Calculations on the formation of V(OH)Cl$_4$ from VOCl$_3$ and HCl via gas-phase addition with ωB97X-D3(BJ) yield a Hirshfeld charge on the V in the product of 0.40 e.